compound, space group, case, method, remark, result
Ag4B4SSe6Te, P1, -, GW (G0W0@PBE), -, calculated band gap Eg 2.17 eV
La2AgGa10, C2/m, "neutral Ga vacancy (site 1 of 4), 26-atom cell", TM, "doubtful: the k-mesh, or the interpolation on it, may be too coarse", density of states within about 0.4 eV of the Fermi energy 0.334 states/eV per atom
PtS8Sn2Ti, P2/m, "neutral vacant sulfur site (next to 2 Sn and 1 Ti), vs. pure elements, 24 atoms/cell", SevenNet-0 (machine-learned potential), doubtful: it includes the strain energy of another functional's geometry, formation energy 1.08 eV
C6Hf5Ti, P4/mmm, -, r2SCAN+SOC, -, density of states within about 0.4 eV of the Fermi energy 0.126 states/eV per atom
Al3GaN6Sc2, P3m1, "substitutional arsenic on the nitrogen site (site 5 of 6), substitution level 1/24", r2SCAN meta-GGA, doubtful: it includes the strain energy of another functional's geometry, energy of substitution 6.43 eV
Hg3STe2, Cmc21, "(100) surface, 6.7 Å film", r2SCAN meta-GGA, -, nearest-neighbor distance averaged over all atoms 2.662 angstrom; distance between the top and bottom atomic planes of the slab 4.847 angstrom; smallest interatomic separation 2.570 angstrom
rock-salt PY, -, "substitutional sulfur on the phosphorus site, substitution level 1/16", WC, doubtful: it includes the strain energy of another functional's geometry, energy of substitution -1.63 eV
AsRhV, -, "(100)-oriented slab, about 12 Å thick, with bismuth in place of the outermost arsenic", optB88-vdW, doubtful, density of states within about 0.2 eV of the Fermi energy 0.688 states/eV per atom; spin polarization around the Fermi energy 4.02 %; highest spin moment of any atom 1.219 μ_B